monoclinic FeMnP4O12 (space group C2/c, monoclinic) was studied in r2SCAN+U, where its root-mean-square displacement of Mn along one axis at 0 K equals 0.045 angstrom, its root-mean-square displacement of Fe along one axis at 0 K equals 0.043 angstrom, its root-mean-square displacement of P along one axis at 0 K equals 0.042 angstrom and its root-mean-square displacement of O along one axis at 0 K equals 0.062 angstrom.
rhombohedral SbSiTe3 (space group R-3, rhombohedral) was studied in r2SCAN+rVV10, where its root-mean-square displacement of Sb along one axis at 0 K equals 0.045 angstrom, its root-mean-square displacement of Si along one axis at 0 K equals 0.052 angstrom and its root-mean-square displacement of Te along one axis at 0 K equals 0.043 angstrom.
Within r2SCAN meta-GGA, tetragonal NbRbO3 (space group P4mm, tetragonal) is found to have a root-mean-square displacement of Rb along one axis at 0 K of 0.047 angstrom, a root-mean-square displacement of Nb along one axis at 0 K of 0.035 angstrom and a root-mean-square displacement of O along one axis at 0 K of 0.063 angstrom.
buetschliite (K2CaC2O6) was studied in r2SCAN meta-GGA, where its root-mean-square displacement of K along one axis at 0 K equals 0.061 angstrom, its root-mean-square displacement of Ca along one axis at 0 K equals 0.048 angstrom, its root-mean-square displacement of C along one axis at 0 K equals 0.054 angstrom and its root-mean-square displacement of O along one axis at 0 K equals 0.068 angstrom.
orthorhombic MgSr2SbAs (space group Cmc21, orthorhombic) was studied in r2SCAN+rVV10, where its root-mean-square displacement of Sr along one axis at 0 K equals 0.045 angstrom, its root-mean-square displacement of Mg along one axis at 0 K equals 0.060 angstrom, its root-mean-square displacement of Sb along one axis at 0 K equals 0.039 angstrom and its root-mean-square displacement of As along one axis at 0 K equals 0.045 angstrom.
Within r2SCAN+U, rhombohedral PdCoF6 (space group R-3, rhombohedral) is found to have a root-mean-square displacement of Co along one axis at 0 K of 0.041 angstrom, a root-mean-square displacement of Pd along one axis at 0 K of 0.033 angstrom and a root-mean-square displacement of F along one axis at 0 K of 0.062 angstrom.
Within r2SCAN meta-GGA, Na2GeS3 (space group P21/c) is found to have a root-mean-square displacement of Na along one axis at 0 K of 0.079 angstrom, a root-mean-square displacement of Ge along one axis at 0 K of 0.044 angstrom and a root-mean-square displacement of S along one axis at 0 K of 0.060 angstrom.
orthorhombic NbCuK2S4 (space group Fddd, orthorhombic) was studied in r2SCAN+rVV10, where its root-mean-square displacement of K along one axis at 0 K equals 0.070 angstrom, its root-mean-square displacement of Cu along one axis at 0 K equals 0.054 angstrom, its root-mean-square displacement of Nb along one axis at 0 K equals 0.040 angstrom and its root-mean-square displacement of S along one axis at 0 K equals 0.060 angstrom.